Calculated properties

Compound & Space group & Theory & Remark & ΔHf [eV/atom] \\
\hline
AlGaAsSb & Cc & LDA & doubtful: it includes the strain energy of another functional's geometry & -0.25 \\
K2NaTa3O9 & P-3m1 & LDA & - & -3.03 \\
Hf2CN & Pmmn & LDA & - & -1.69 \\
Sc2HfC2 & Immm & r²SCAN & - & -0.76 \\